Computed values

Zr$_{8}$LiPdAg$_{2}$ (space group I4/mmm, no. 139), sheared by +1.5% between the [100] and [001] axes
functional: DFT (LDA)
density of states N(E) averaged over approximately E$_{F}$ ± 0.4 eV: 0.787 states/eV per atom

V$_{4}$Se$_{5}$S$_{3}$ (space group Cm, no. 8)
functional: HSE06+D3(BJ)
remark: doubtful: the cell isn't fully relaxed
density of states N(E) averaged over approximately E$_{F}$ ± 0.4 eV: 0.157 states/eV per atom
spin polarization near E$_{F}$: 49.90 %
maximum local spin moment: 1.297 μB

1T-SiTe2 (space group P-3m1)
functional: HSE06+D3(BJ)
remark: doubtful
density of states N(E) averaged over approximately E$_{F}$ ± 0.4 eV: 0.297 states/eV per atom

VNi (space group P4/nmm, no. 129)
functional: r²SCAN+rVV10
density of states N(E) averaged over approximately E$_{F}$ ± 0.4 eV: 0.856 states/eV per atom

TiMo$_{3}$S$_{2}$Se$_{6}$ (space group P3m1, no. 156), biaxial ε$_{∥}$ = -1.5%, (0001) plane
functional: DFT (LDA)
density of states N(E) averaged over approximately E$_{F}$ ± 0.4 eV: 0.172 states/eV per atom

Mg2CdSc6Zn3 (space group Cmmm)
functional: DFT-PBEsol
density of states N(E) averaged over approximately E$_{F}$ ± 0.4 eV: 0.917 states/eV per atom

Ti6HfAl (space group P-6m2)
functional: MS-PBEl
density of states N(E) averaged over approximately E$_{F}$ ± 0.4 eV: 1.043 states/eV per atom
enthalpy of mixing ΔH$_{mix}$ from the P63/mmc end members Ti$_{3}$Al and Ti$_{3}$Hf: 61.93 meV/atom

MnFeAl4 (space group P4/mmm)
functional: PBEsol+SOC
density of states N(E) averaged over approximately E$_{F}$ ± 0.4 eV: 0.523 states/eV per atom
maximum local spin moment: 1.081 μB
maximum absolute m$_{orb}$ over all atomic sites: 0.021 μB

Mo3Ta2NbC6 (space group P-3m1)
functional: mBEEF
density of states N(E) averaged over approximately E$_{F}$ ± 0.4 eV: 0.454 states/eV per atom

TaMo$_{2}$Cu$_{6}$Al$_{3}$ (space group Cmmm, no. 65)
functional: DFT-r2SCAN
density of states N(E) averaged over approximately E$_{F}$ ± 0.4 eV: 0.354 states/eV per atom
maximum phonon frequency at Γ (simulation cell): 367.6 cm-1
enthalpy of mixing ΔH$_{mix}$ from the P4/mmm end members TaCu$_{2}$Al and MoCu$_{2}$Al: -16.79 meV/atom

o-MAX TiMo$_{2}$AlC$_{2}$
functional: DFT-r2SCAN
density of states N(E) averaged over approximately E$_{F}$ ± 0.4 eV: 0.427 states/eV per atom

CaRuP (space group P4/nmm, no. 129)
functional: r²SCAN+SOC
remark: doubtful: the cell's symmetry or starting geometry may have kept it from a lower structure
density of states N(E) averaged over approximately E$_{F}$ ± 0.4 eV: 0.543 states/eV per atom

AuZn (space group P4/nmm, no. 129), using the AuAl cell parameters
functional: DFT-PBEsol
density of states N(E) averaged over approximately E$_{F}$ ± 0.4 eV: 0.331 states/eV per atom

Y$_{4}$Hf$_{3}$ZrSb$_{4}$ (space group C2/m, no. 12)
functional: GAM
density of states N(E) averaged over approximately E$_{F}$ ± 0.4 eV: 0.886 states/eV per atom
enthalpy of mixing ΔH$_{mix}$ from the I4/mmm end members YZrSb and YHfSb: -1.161 meV/atom

Zr$_{2}$CO (space group P4mm, no. 99), using the Zr$_{2}$CN cell parameters
functional: DFT-r2SCAN
density of states N(E) averaged over approximately E$_{F}$ ± 0.4 eV: 0.305 states/eV per atom

TiHg (space group P4/mmm, no. 123)
functional: optB86b-vdW
density of states N(E) averaged over approximately E$_{F}$ ± 0.4 eV: 1.139 states/eV per atom
spin polarization near E$_{F}$: -9.07 %
maximum local spin moment: 0.434 μB